Computed values

Crystal  System  Method  Remark  Result
monoclinic ZrO2 of space group P21/c doped with V at a 6.25% cation-site fraction and N at a 3.12% anion-site fraction  cell and ions relaxed to zero stress, single Zr30V2O62N2 SQS cell  r2SCAN  not checked against measurements  average high-frequency dielectric constant ε_∞ 5.03
single niobium atom substituted into the ruthenium lattice 0.3 Å beneath the (10-11) face  -  r²SCAN+rVV10 on rescaled rev-vdW-DF2 geometries  the same calculation in rev-vdW-DF2 missed its lab check on pure metals  E_f(Nb_Ru) with respect to solid Nb and Ru -0.83 eV; segregation energy E_seg with respect to the same type of site at a depth of 4.4 Å (negative if this site is favoured) -0.19 eV
uncovered (110) surface of TiO2 in the rutile structure  reaction Ti(dmae)2* + Hdmae(g) → Ti(dmae)3* + H* (on O) (dmae = 2-dimethylaminoethoxide) at a top Ti atom (originally bonded to 5 O), surface area of 1.15 nm² per cell  ωB97M-V//r²SCAN+rVV10  not checked against measurements; a state may be metastable; crowded by its periodic images; sensitive to the slab's thickness  reaction energy of the ligand uptake step -1.73 eV
the aqueous cleavage of the Si-O bond of Si(OH)3-OSO2OH (a cluster model of SiO2 in sulfuric acid) by HO2⁻ (keeping its O-O bond)  3 further explicit waters, etchant at 1 mol/L, associative path  ωB97M-V/SMD//B3LYP-D4  this method missed its lab check  ΔE_el(separated reactants → reactant complex) -200.5 kJ/mol; electronic energy of the first transition state (Si-O bond formation) relative to the separated reactants -165.2 kJ/mol; electronic energy change from the separated reactants to the first intermediate (adduct) -171.7 kJ/mol; second-step (2 H transfers) transition-state electronic energy relative to the reactants at infinite separation -162.2 kJ/mol; electronic energy of the second intermediate (adduct) relative to the isolated reactants -171.9 kJ/mol; electronic energy of the third saddle point (Si-O breaking) relative to the separated-reactant limit -157.1 kJ/mol